DFT-PBEsol run on Bi2O6Sr (space group P-31m) finished: computed Eg = 1.26 eV; vs experiment: optical gap = 2.0 eV (diffuse reflectance)
rMS-RPBEl run on HgPb3Te4 (space group P4/mmm), external pressure of 8 GPa (remark: doubtful) finished: real refractive index (589 nm) = 3.993
OFR2 run on La3YIn4 (space group P4/mmm), +3% uniaxial strain along [100] finished: N(E) within ~0.2 eV of EF = 0.559 states/eV per atom
DFT-PBEsol run on ZnHfNbC (space group P2/m), on the lattice of MgHfNbC finished: bulk modulus K = 80 GPa
DFT (r2SCAN) run on BrCs2F3Pd (space group Amm2), -2.25% (001) biaxial strain, out-of-plane dimension fixed finished: computed Eg = 1.89 eV
DFT-PBEsol run on K2PdS2 (space group Cmc21) finished: electron effective mass m* = 0.74 m_e
DFT (r2SCAN) run on Ag2AlO4 (space group I41/a), with the lattice vectors of Ag2InO4 (remark: doubtful: the average over energy may be far from the value at the Fermi level itself, and can even change the other way) finished: N(E) within ~0.4 eV of EF = 0.540 states/eV per atom
rSCAN run on Sc2SeY (space group R3m) finished: N(E) within ~0.2 eV of EF = 1.013 states/eV per atom, Fermi velocity averaged over the Fermi surface = 1.731 10⁵ m/s
DFT (r2SCAN) run on CuInSe4Sn (space group Imma) finished: enthalpy of formation = -0.49 eV per atom
MACE-MPA-0 (machine-learned potential) run on MnIr2Al4 (space group R-3m) finished: enthalpy of formation = -0.73 eV per atom
DFT-PBEsol run on Cu8Ge (space group I4/mmm), external pressure of 5 GPa finished: cell volume per atom = 11.5 Å^3/atom
r2SCAN+D3(BJ) run on C10H2I2O2S2 (space group P21/c), external pressure of 1.5 GPa finished: lowest q = 0 optical phonon frequency ν_opt (minus sign if imaginary) = 14.06 cm-1
mBEEF run on Au5Ti3 (space group P4/mmm) finished: magnetization M = 0.32 μ_B/atom
PET-OMat-S (machine-learned potential) run on Nb5MoMn4 (space group P4/mmm) finished: elastic tensor component C44 = 56.94 GPa, Poisson's ratio (Voigt–Reuss–Hill average) = 0.333, vL (polycrystal) = 6.007 km/s, shear sound speed (polycrystalline) = 3.008 km/s, Debye temperature derived from elastic moduli = 407.1 K
DFT (LDA) run on AsB3P2 (space group P3m1) finished: electron effective mass m* = 0.31 m_e
HSEsol+SOC run on Ag6CaSn2 (space group P4/mmm) finished: cell volume per atom = 20.9 Å^3/atom